InGaO3 (R3c) by DFT (PBEsol) (remark: doubtful: it includes the strain energy of another functional's geometry) -> excess enthalpy over a mechanical mixture of R-3c In2O3 and R-3c Ga2O3 21.71 meV per atom